When MoSc₃N (space group Pm-3m) is calculated with PBEsol, the ρ is 4.949 g/cm^3, the mean nearest-neighbour (NN) spacing is 2.354 Å, the unit-cell edge length a is 4.347 Å and the average Mo-site bond length (12 nearest neighbors) is 3.074 Å.

When zinc-blende SnC (space group F-43m) is calculated with PBEsol, the ρ is 6.832 g/cm^3, the mean nearest-neighbour (NN) spacing is 2.177 Å, the unit-cell edge length a is 5.028 Å and the average Sn-site bond length (4 nearest neighbors) is 2.177 Å.

We ran PBE+D3(BJ) on InSb₃Se₃Te₃ (space group Cm) and found that its ρ is 6.417 g/cm^3, its mean nearest-neighbour (NN) spacing is 2.863 Å, its unit-cell edge length a is 19.37 Å, its unit-cell parameter b is 4.153 Å, its unit-cell edge length c is 7.143 Å and its cell angle beta (conventional cell) is 97.78 degrees.

When SnZnCo₂ (space group P4/mmm) (AFM, alternating (110) planes) is calculated with PBEsol, the ρ is 9.672 g/cm^3 and the mean nearest-neighbour (NN) spacing is 2.549 Å.

When WTa₆B₇ (space group C2/m) is calculated with r²SCAN, the ρ is 13.41 g/cm^3, the mean nearest-neighbour (NN) spacing is 2.270 Å, the unit-cell edge length a is 10.20 Å, the unit-cell parameter b is 4.569 Å, the unit-cell edge length c is 7.219 Å and the cell angle beta (conventional cell) is 98.11 degrees.

We ran PBE on LiNa₂SbO₄ (space group P-6m2) and found that its ρ is 3.656 g/cm^3, its mean nearest-neighbour (NN) spacing is 2.090 Å, its unit-cell edge length a is 3.650 Å, its unit-cell edge length c is 9.396 Å and its average Li-site bond length (3 nearest neighbors) is 2.107 Å.

We ran PBE on PtPdZr₂GeSi (space group Pmm2) and found that its ρ is 8.349 g/cm^3, its mean nearest-neighbour (NN) spacing is 2.648 Å, its unit-cell edge length a is 4.340 Å, its unit-cell parameter b is 4.355 Å, its unit-cell edge length c is 6.152 Å and its average Zr-site bond length (4 nearest neighbors) is 2.663 Å.

When fluorite-type NiSi₂ is calculated with PBE, the ρ is 4.706 g/cm^3, the mean nearest-neighbour (NN) spacing is 2.361 Å, the unit-cell edge length a is 5.453 Å and the average Ni-site bond length (8 nearest neighbors) is 2.361 Å. In the lab, it shows a density of 4.8 g/cm³ (cubic, calculated from X-ray lattice constants) and a = 5.395 Å (fluorite).

We ran PBEsol on NiCu (space group P-6m2) and found that its ρ is 9.428 g/cm^3, its mean nearest-neighbour (NN) spacing is 2.464 Å, its unit-cell edge length a is 2.464 Å, its unit-cell edge length c is 4.093 Å and its smallest separation between any nickel atom and another atom is 2.464 Å.

When B1 YSe is calculated with PBE, the ρ is 5.803 g/cm^3, the mean nearest-neighbour (NN) spacing is 2.885 Å, the unit-cell edge length a is 5.771 Å and the average Se-site bond length (6 nearest neighbors) is 2.885 Å. Measurements on it find a = 5.703 Å (rock-salt).

When SnRuPb₂O₆ (space group I4/m) is calculated with PBEsol, the ρ is 9.436 g/cm^3, the mean nearest-neighbour (NN) spacing is 2.114 Å, the unit-cell edge length a is 5.603 Å, the unit-cell edge length c is 8.187 Å and the average Pb-site bond length (8 nearest neighbors) is 2.684 Å.

We ran PBE on NbAlSr₂O₆ (space group P4/mmm) and found that its ρ is 5.265 g/cm^3, its mean nearest-neighbour (NN) spacing is 2.102 Å, its unit-cell edge length a is 3.960 Å, its unit-cell edge length c is 7.867 Å and its average Al-site bond length (6 nearest neighbors) is 1.975 Å.

We ran LDA on ordered Ge₀.₅Sn₀.₅PbC (space group P3m1) and found that its ρ is 8.425 g/cm^3, its mean nearest-neighbour (NN) spacing is 2.298 Å, its unit-cell edge length a is 3.522 Å, its unit-cell edge length c is 11.55 Å and its first-shell ⟨d⟩ at the Pb site is 2.250 Å.

We ran PBE on LiInIr4O8 (space group F-43m) and found that its ρ is 9.655 g/cm^3, its mean nearest-neighbour (NN) spacing is 2.094 Å, its unit-cell edge length a is 8.882 Å and its average Li-site bond length (4 nearest neighbors) is 2.164 Å.

We ran PBE on cubic ZrBaO₃ (+2.4% isotropic strain within the (110) plane) and found that its ρ is 5.886 g/cm^3, its mean nearest-neighbour (NN) spacing is 2.295 Å, its shortest Zr–neighbor distance in the first coordination shell is 2.123 Å, its maximum distance from Zr to its first-shell neighbors is 2.165 Å and its strain perpendicular to the (110) plane is -1.570 %. Measurements on unstrained ZrBaO3 (cubic, Pm-3m) find a density of 6.26 g/cm³ (theoretical (X-ray) density).

When FeCo6 (space group Cmcm) is calculated with PBEsol, the ρ is 8.902 g/cm^3, the mean nearest-neighbour (NN) spacing is 2.274 Å, the unit-cell edge length a is 6.966 Å, the unit-cell parameter b is 5.648 Å, the unit-cell edge length c is 7.765 Å and the average Fe-site bond length (10 nearest neighbors) is 2.345 Å.

When CaF2 (space group Fm-3m) (-1% biaxial strain in the (001) plane) is calculated with PBE, the ρ is 3.136 g/cm^3, the mean nearest-neighbour (NN) spacing is 2.377 Å, the shortest F–neighbor distance in the first coordination shell is 2.377 Å, the maximum distance from F to its first-shell neighbors is 2.377 Å and the strain perpendicular to the (001) plane is 0.546 %. Experiment gives unstrained CaF2 (fluorite, Fm-3m) a density of 3.2 g/cm³.

We ran PBE on In2PSb (space group P-4m2) and found that its ρ is 5.087 g/cm^3, its mean nearest-neighbour (NN) spacing is 2.684 Å, its unit-cell edge length a is 4.446 Å, its unit-cell edge length c is 6.313 Å and its average Sb-site bond length (4 nearest neighbors) is 2.821 Å.

We ran PBE on AlCoNi (space group F-43m) and found that its ρ is 5.808 g/cm^3, its mean nearest-neighbour (NN) spacing is 2.377 Å, its unit-cell edge length a is 5.489 Å and its average Co-site bond length (8 nearest neighbors) is 2.377 Å.

When vacancy-ordered double perovskite PtK₂Br₆ (space group Fm-3m) (+1.5% isotropic strain within the (001) plane) is calculated with LDA, the ρ is 4.964 g/cm^3, the mean nearest-neighbour (NN) spacing is 2.693 Å, the shortest Br–neighbor distance in the first coordination shell is 2.453 Å, the maximum distance from Br to its first-shell neighbors is 2.456 Å and the strain perpendicular to the (001) plane is -1.926 %. Experiment gives unstrained PtK2Br6 (Fm-3m) a density of 4.66 g/cm³.

When NiPt (space group R-3m) (spins alternating (11-20) planes) is calculated with PBEsol, the ρ is 16.26 g/cm^3 and the mean nearest-neighbour (NN) spacing is 2.490 Å.

When ReMo₂SnS₈ (space group P3m1) is calculated with PBE+D3(BJ), the ρ is 5.647 g/cm^3, the mean nearest-neighbour (NN) spacing is 2.444 Å, the unit-cell edge length a is 3.285 Å, the unit-cell edge length c is 23.70 Å and the average Sn-site bond length (6 nearest neighbors) is 2.524 Å.

We ran PBEsol on HfAlCrN₃ (space group I4mm) and found that its ρ is 8.614 g/cm^3, its mean nearest-neighbour (NN) spacing is 2.031 Å, its unit-cell edge length a is 3.020 Å, its unit-cell edge length c is 12.66 Å and its average Al-site bond length (6 nearest neighbors) is 2.092 Å.

We ran PBE on Co₂MoHfSi₂ (space group Pmn2₁) and found that its ρ is 9.224 g/cm^3, its mean nearest-neighbour (NN) spacing is 2.398 Å, its unit-cell edge length a is 3.645 Å, its unit-cell parameter b is 6.253 Å, its unit-cell edge length c is 7.084 Å and its average Hf-site bond length (11 nearest neighbors) is 2.762 Å.